| compound | space group | case | theory | remark | surface energy [J/m²] | experiment |
|---|---|---|---|---|---|---|
| ordered Mg₀.₅Hg₀.₂₅Zn₀.₂₅Se | Cm | (010) facet, film 10.5 angstroms in thickness | DFT (PBEsol) | - | 0.34 | - |
| rutile CrO₂ | - | (100) facet, film 4.4 angstroms in thickness | DFT (PBE) | - | 0.86 | - |
| alpha-quartz SiO₂ | - | (0001) facet, film 5.4 angstroms in thickness | PBE+D3 | - | 2.54 | SiO2 (quartz, P3121): mean surface energy = 0.78 J/m² (powder) |
| AuCuSn2 | Imm2 | (010) surface, 15.7 Å film | DFT (PBEsol) | - | 1.18 | - |
| Ni₂HfSi₂ | I4/mmm | (100) facet, film 3.8 angstroms in thickness | PET-OMat-S (machine-learned potential) | - | 1.98 | - |
| ordered W₀.₅Mo₀.₅ | Pmmm | (001) facet, film 15.6 angstroms in thickness | DFT (PBE) | doubtful: it includes the strain energy of another functional's geometry | 3.13 | - |
| NaCl-type ScS | - | (001) facet, film 7.7 angstroms in thickness | DFT (r2SCAN) | doubtful: it includes the strain energy of another functional's geometry | 0.53 | - |
| ordered Sc₀.₅In₀.₅N | R3̄m | (112̄0) facet, film 6.5 angstroms in thickness | DFT (PBEsol) | - | 2.10 | - |
| ordered InTe₀.₅Se₀.₅ | P4/mmm | (110) facet, film 9.2 angstroms in thickness | SevenNet-0 (machine-learned potential) | - | 0.09 | - |
| NiCoB₂ | C2/m | (100) facet, film 7.2 angstroms in thickness | PW91 | doubtful: it includes the strain energy of another functional's geometry | 2.32 | - |
| hcp Hf | P6₃/mmc | (101̄0) facet, film 5.5 angstroms in thickness | rev-vdW-DF2 | doubtful: it includes the strain energy of another functional's geometry | 2.11 | - |
| GaInAsBi | P3m1 | (11-20) surface, 6.5 Å film | DFT (PBEsol) | - | 0.43 | - |
| AlPtCo₂ | I4/mmm | (100) facet, film 3.6 angstroms in thickness | PET-OMat-S (machine-learned potential) | - | 2.00 | - |
| chalcopyrite AgGaS2 | I-42d | (110) surface, 6.1 Å film | DFT (PBEsol) | doubtful: it includes the strain energy of another functional's geometry | 0.43 | - |
| CrTaHfN₃ | Imm2 | (010) facet, film 6.5 angstroms in thickness | PET-OMat-S (machine-learned potential) | - | 1.28 | - |
| CsNC | Amm2 | (010) surface, 17.2 Å film | DFT (r2SCAN) | - | 0.16 | - |